formula  space group  method  result
Pd₅CuAg₄  P4/mmm, tetragonal  r²SCAN  CIE 1976 lightness 80; colour parameter a* 1; colour coordinate b* 6; CIELAB chroma 6
Bi2Se  P-3m1  r2SCAN+rVV10  Fermi-level density of states 0.47 per eV per atom